* La(111) on WB(110): r2SCAN+rVV10 W_sep 3.12 J/m², min(W_sep, 2γ_metal) 1.70 J/m², contact angle 0 deg, interfacial spacing d 2.26 angstrom
* 1L-GeI2/1L-SnS: r2SCAN+rVV10 binding energy per unit area 13.77 meV/Å^2, vdW gap width 3.559 angstrom, interface dipole -0.088 eV
* Co2Si(100) deposited on PtSi(011): r2SCAN+rVV10 W_sep 3.64 J/m², shortest nearest-neighbour distance across the interface 2.21 angstrom, work function of Co2Si minus that of PtSi -0.97 eV
* monoclinic Al2O3(100) deposited on SrRuO3(010): r2SCAN+rVV10 (remark: this method missed its lab check) film ε∞,zz (z along the surface normal) 3.02